DFT results

distorted, bare (100) slab of cubic TaN, C atom (bonded to 2 H and 2 C; 3.0 Å above the adsorbate-free surface's top heavy atom) of intact adsorbed BuSH, surface coverage 0.65 nm⁻²
functional: PBEsol ΔSCF on r2SCAN+rVV10 geometries
remark: its lab check passed, but had no case like this; the thin slab distorts; the surface is metastable, as it has a lower form; the slab is probably too thin, so it may be 0.4 eV off; the hole is probably overscreened in this small cell
E_B(C 1s) (E_F = 0, calibrated to one experimental line): 285.96 eV

HfO2/SiO2 on Si0.75Ge0.25(001) pseudomorphically strained to Si, O atom (bonded to 2 Si at 1.64 to 1.65 Å with an angle of 137°; 2.6 Å from the defect's centre; 0.2 Å into the Si0.75Ge0.25 from the Si0.75Ge0.25/SiO2 interface at the channel's lower face) at interstitial H (charge +1; 1.4 Å into the amorphous SiO2 from the Si0.75Ge0.25/SiO2 interface at the channel's lower face) in a stack
functional: HSE06 ΔSCF
remark: atoms' shifts narrowly missed their lab check; one small model of the interface; the alloy is an ordered stand-in; not converged with the cell's size; includes this model's interface dipole
ΔE_B(O 1s) relative to the average inside the defect-free amorphous SiO2 on the upper channel surface: -0.89 eV

wurtzite gallium mononitride (P63mc, no. 186), complex of Fe incorporated on the Ga sublattice and a N interstitial, charge +2, spin 2, about C1 symmetry, nucleus: Ga with 4 N at 1.94 to 1.97 Å, 3.26 Å from the atom with the most spin
functional: PBEsol on HSE06 geometries
remark: may be spin-contaminated
∫(ρ↑ − ρ↓) dV over the atom's Voronoi cell: 0.014 electrons

bare monoclinic HfO2(-111), reaction Ta(NMe2)5 → Ta(NMe2)4* + NMe2* (dissociative adsorption), 1.31 nm² simulation cell
functional: HSE06-D3(BJ)//r2SCAN+rVV10
remark: not checked against measurements
reactant adsorption energy (negative if bound): -2.51 eV
energy of the product relative to the separated reactants: -2.46 eV
product energy referenced to the separated reactants, at the energetically preferred site found: -3.86 eV

tetragonal SrTiO3 (I4/mcm), Au on Ti's site, charge -2, spin 1/2, about C1 symmetry, nucleus: Ti with 6 O at 1.81 to 2.03 Å, 3.92 Å from the atom with the most spin
functional: DD-PBE0 on HSE06 geometries
remark: this charge is never the stable one; some of the distortion may be the host's own
∫(ρ↑ − ρ↓) dV over the atom's Voronoi cell: 0.026 electrons

(110)-oriented silicon in which every top surface atom carries one H atom, etch step (*Si)(*SiH)2SiH + F2(g) → (*Si)(*SiH)2SiF + HF(g) (F2 replacing H), lateral cell size: 1.25 nm²
functional: rev-vdW-DF2//r2SCAN+rVV10
remark: not checked against measurements
reaction energy ΔE_r (free reactants → free products): -6.40 eV

4H-SiC (P63mc), Mg on Si's site next to Si on C's site, 4H polytype, charge +4, Cs symmetry, local vibrational mode: the 2nd highest of 2 found about its light atoms, mostly of atoms other than the defect's Si, in a phonon gap
functional: r2SCAN meta-GGA
remark: further local modes may be missing
squared amplitude of the normalised mass-weighted eigenvector on a C atom 1.82 Å from the defect Si, larger of 2 such values: 0.25
fraction of the mode's kinetic energy on a C atom 1.82 Å from the defect's Si atom (smaller fraction of 2 such atoms): 0.25
kinetic energy distribution (KED) fraction for one carbon atom 1.97 Å from the defect's silicon: 0.08
kinetic-energy fraction of the mode carried by the higher-contributing of 2 Si atoms 2.44 Å from the defect's Si: 0.06
mode localisation by kinetic energy fraction on the more weakly participating of 2 Si neighbours 2.44 Å from the defect's Si: 0.05
kinetic energy distribution (KED) fraction for one magnesium atom 2.38 Å from the defect's silicon: 0.03

bare W(110), W atom (in F3W; bonded to 3 F, and to 2 W of the surface) of the adsorbed product of the step WF4* → WF3* + F* (earlier: WF6 dissociates at its bond to F, then the fragment gives F to the face), coverage 0.88 per nm²
functional: r2SCAN ΔSCF on r2SCAN+rVV10 geometries
remark: its lab check passed, but had no case like this; the product may have lower forms; less sure for a transition metal in a compound
E_B(W 4f7/2) (E_F = 0, calibrated to one experimental line): 31.97 eV
ΔE_B(W 4f7/2) relative to the substrate line: 0.58 eV
W 4f7/2 CLS in the initial-state approximation, relative to the substrate peak: 0.85 eV
relaxation contribution to the W 4f7/2 chemical shift with respect to the substrate peak: -0.27 eV

single Ir interstitial in amorphous sp² BN, in charge state +2, E_F = (E_VBM + E_CBM)/2, averaged over the most favourable site per cell
functional: HSE06 on r2SCAN geometries
remark: not checked against measurements; the glass is a bond-switching model; the glass settled further in some cells; an electronic state is unsure
dissolution energy with respect to a free Ir atom: -2.77 eV

H3PO4-assisted hydrolysis of the Si–N bond in the SiBN cluster model Si(NH2)3-NHBH2 in aqueous solution, explicit solvation by 3 further H2O, 1 mol dm⁻³ etchant, by an associative mechanism
functional: ωB97M-V/SMD//B3LYP-D4
remark: this method missed its lab check; in ωB97M-V/SMD it lies below a neighboring minimum, so is no barrier from that side
TS3 free energy referenced to the free reactants (H transfer, 25 °C): -53.5 kJ mol⁻¹

reaction Ir(acac)(CO)2* → Ir(CH3C(O)CC(CH3)O)(CO)2* + H* on Ir(211) precovered with 1.6 acac per nm², 1.82 nm² cell, acac: acetylacetonate
functional: optB88-vdW//rev-vdW-DF2
remark: the same calculation in rev-vdW-DF2 missed its lab check on clean surfaces' barriers; the layer rearranges into a higher form than its reference, and a lower one may exist; the layer has a lower arrangement that the search missed; the search may have missed a lower arrangement of the layer
reaction barrier measured from the adsorbed reactant: 0.53 eV

pre-reaction complex of the gas-phase protolysis InF3 + (CH3)2NNH2 → In(CH3N(CH3)NH)F2 + HF, 2S+1 = 1
functional: ωB97M-V//ωB97X-D3(BJ)
remark: not checked against measurements
ΔH_298 with respect to the isolated reactants: -158.5 kJ mol⁻¹